ZnGaSn (No. 216) was studied in r2SCAN, where its states at the Fermi level per eV per atom of its element (Zn 3d) equals 0.017, its states at the Fermi level per eV per atom of its element (Ga 4s) equals 0.17, its states at the Fermi level per eV per atom of its element (Ga 4p) equals 0.26, its states at the Fermi level per eV per atom of its element (Sn 5s) equals 0.081 and its states at the Fermi level per eV per atom of its element (Sn 5p) equals 0.44. Within r2SCAN, Ca₂Pd₄AlGe₃ (No. 115) is found to have a states at the Fermi level per eV per atom of its element (Ca 3d) of 0.41, a states at the Fermi level per eV per atom of its element (Pd 4d) of 0.30, a states at the Fermi level per eV per atom of its element (Al 3p) of 0.48, a states at the Fermi level per eV per atom of its element (Ge 4s) of 0.038 and a states at the Fermi level per eV per atom of its element (Ge 4p) of 0.57. Within r2SCAN, Sc₄AuS₂ (No. 63) is found to have a states at the Fermi level per eV per atom of its element (Sc 3d) of 0.62, a states at the Fermi level per eV per atom of its element (Au 5d) of 0.066 and a states at the Fermi level per eV per atom of its element (S 3p) of 0.037. Cu₂Au₆Al (No. 136) was studied in r2SCAN, where its states at the Fermi level per eV per atom of its element (Cu 3d) equals 0.12, its states at the Fermi level per eV per atom of its element (Au 5d) equals 0.088 and its states at the Fermi level per eV per atom of its element (Al 3p) equals 0.44. Y2Pt3InGa4 (P-4m2) was studied in r2SCAN, where its states at the Fermi level per eV per atom of its element (Y 4d) equals 0.73, its states at the Fermi level per eV per atom of its element (Pt 5d) equals 0.27, its states at the Fermi level per eV per atom of its element (In 5s) equals 0.023, its states at the Fermi level per eV per atom of its element (In 5p) equals 0.25, its states at the Fermi level per eV per atom of its element (Ga 4s) equals 0.034 and its states at the Fermi level per eV per atom of its element (Ga 4p) equals 0.39. Within r2SCAN, AmMgH₄ (No. 36) is found to have a states at the Fermi level per eV per atom of its element (Am 6d) of 0.13, a states at the Fermi level per eV per atom of its element (Am 5f) of 0.25 and a states at the Fermi level per eV per atom of its element (H 1s) of 0.013. Y4PI5 (C2/m) was studied in r2SCAN+rVV10, where its states at the Fermi level per eV per atom of its element (Y 4d) equals 0.60, its states at the Fermi level per eV per atom of its element (P 3p) equals 0.025 and its states at the Fermi level per eV per atom of its element (I 5p) equals 0.041. Ti2PdPtZn4 (P-4m2) was studied in r2SCAN, where its states at the Fermi level per eV per atom of its element (Ti 3d) equals 1.24, its states at the Fermi level per eV per atom of its element (Pd 4d) equals 0.10, its states at the Fermi level per eV per atom of its element (Pt 5d) equals 0.24 and its states at the Fermi level per eV per atom of its element (Zn 3d) equals 0.013. ScHf3Cu2 (P4mm) was studied in r2SCAN, where its states at the Fermi level per eV per atom of its element (Sc 3d) equals 1.06, its states at the Fermi level per eV per atom of its element (Hf 5d) equals 0.87 and its states at the Fermi level per eV per atom of its element (Cu 3d) equals 0.083. Within r2SCAN+rVV10, La₂PdPtSb₂ (No. 156) is found to have a states at the Fermi level per eV per atom of its element (La 5d) of 0.32, a states at the Fermi level per eV per atom of its element (La 4f) of 0.023, a states at the Fermi level per eV per atom of its element (Pd 4d) of 0.048, a states at the Fermi level per eV per atom of its element (Pt 5d) of 0.027, a states at the Fermi level per eV per atom of its element (Sb 5s) of 0.003 and a states at the Fermi level per eV per atom of its element (Sb 5p) of 0.054. Within r2SCAN, ScMg3Pd3 (R3m) is found to have a states at the Fermi level per eV per atom of its element (Sc 3d) of 0.64 and a states at the Fermi level per eV per atom of its element (Pd 4d) of 0.11. Within r2SCAN, HfPtSi2 (Cmcm) is found to have a states at the Fermi level per eV per atom of its element (Hf 5d) of 0.34, a states at the Fermi level per eV per atom of its element (Pt 5d) of 0.043 and a states at the Fermi level per eV per atom of its element (Si 3p) of 0.056. Ca₂AgZn₄Al₃ (No. 115) was studied in r2SCAN, where its states at the Fermi level per eV per atom of its element (Ca 3d) equals 0.52, its states at the Fermi level per eV per atom of its element (Ag 4d) equals 0.070, its states at the Fermi level per eV per atom of its element (Zn 3d) equals 0.013 and its states at the Fermi level per eV per atom of its element (Al 3p) equals 0.64. Within r2SCAN, Ti₄VIr₅ (No. 47) is found to have a states at the Fermi level per eV per atom of its element (Ti 3d) of 0.83, a states at the Fermi level per eV per atom of its element (V 3d) of 0.63 and a states at the Fermi level per eV per atom of its element (Ir 5d) of 0.22. Ni₄AgZn₅ (No. 123) was studied in r2SCAN, where its states at the Fermi level per eV per atom of its element (Ni 3d) equals 0.39, its states at the Fermi level per eV per atom of its element (Ag 4d) equals 0.046 and its states at the Fermi level per eV per atom of its element (Zn 3d) equals 0.008. Within r2SCAN, In₃Ga₈Sn (No. 156) is found to have a states at the Fermi level per eV per atom of its element (In 5s) of 0.14, a states at the Fermi level per eV per atom of its element (In 5p) of 0.23, a states at the Fermi level per eV per atom of its element (Ga 4s) of 0.099, a states at the Fermi level per eV per atom of its element (Ga 4p) of 0.26, a states at the Fermi level per eV per atom of its element (Sn 5s) of 0.080 and a states at the Fermi level per eV per atom of its element (Sn 5p) of 0.36. Ca₂Pd₄CuSb₃ (No. 115) was studied in r2SCAN, where its states at the Fermi level per eV per atom of its element (Ca 3d) equals 0.32, its states at the Fermi level per eV per atom of its element (Pd 4d) equals 0.32, its states at the Fermi level per eV per atom of its element (Cu 3d) equals 0.12, its states at the Fermi level per eV per atom of its element (Sb 5s) equals 0.037 and its states at the Fermi level per eV per atom of its element (Sb 5p) equals 0.57. Within r2SCAN, iron monoaluminide (No. 166) is found to have a states at the Fermi level per eV per atom of its element (Fe 3d) of 0.88 and a states at the Fermi level per eV per atom of its element (Al 3p) of 0.16. Within r2SCAN, IrAuZn2 (P4/mmm) is found to have a states at the Fermi level per eV per atom of its element (Ir 5d) of 0.42, a states at the Fermi level per eV per atom of its element (Au 5d) of 0.029 and a states at the Fermi level per eV per atom of its element (Zn 3d) of 0.008. Within r2SCAN, LaAgSbO (No. 129) is found to have a states at the Fermi level per eV per atom of its element (La 5d) of 0.087, a states at the Fermi level per eV per atom of its element (La 4f) of 0.026, a states at the Fermi level per eV per atom of its element (Ag 4d) of 0.11, a states at the Fermi level per eV per atom of its element (Sb 5s) of 0.020, a states at the Fermi level per eV per atom of its element (Sb 5p) of 0.73 and a states at the Fermi level per eV per atom of its element (O 2p) of 0.020. Ca6Au3N (P21/c) was studied in r2SCAN, where its states at the Fermi level per eV per atom of its element (Ca 3d) equals 0.31, its states at the Fermi level per eV per atom of its element (Au 5d) equals 0.019 and its states at the Fermi level per eV per atom of its element (N 2p) equals 0.13. Sr₂Pd₃Zn₄Ga (No. 115) was studied in r2SCAN, where its states at the Fermi level per eV per atom of its element (Sr 4d) equals 0.48, its states at the Fermi level per eV per atom of its element (Pd 4d) equals 0.18, its states at the Fermi level per eV per atom of its element (Zn 3d) equals 0.010, its states at the Fermi level per eV per atom of its element (Ga 4s) equals 0.053 and its states at the Fermi level per eV per atom of its element (Ga 4p) equals 0.84. Within r2SCAN, In₂Ga₄Sn₃ (No. 12) is found to have a states at the Fermi level per eV per atom of its element (In 5s) of 0.12, a states at the Fermi level per eV per atom of its element (In 5p) of 0.26, a states at the Fermi level per eV per atom of its element (Ga 4s) of 0.073, a states at the Fermi level per eV per atom of its element (Ga 4p) of 0.32, a states at the Fermi level per eV per atom of its element (Sn 5s) of 0.074 and a states at the Fermi level per eV per atom of its element (Sn 5p) of 0.40. YRh₄In₃ (No. 166) was studied in r2SCAN, where its states at the Fermi level per eV per atom of its element (Y 4d) equals 0.27, its states at the Fermi level per eV per atom of its element (Rh 4d) equals 0.52, its states at the Fermi level per eV per atom of its element (In 5s) equals 0.014 and its states at the Fermi level per eV per atom of its element (In 5p) equals 0.25.